Simulation summary

Ga2SbAs (space group I-42d) by r2SCAN+rVV10 => calculated band gap 0.69 eV [expt.: GaAs0.5Sb0.5 (alloy, F-43m): band gap = 0.81 eV]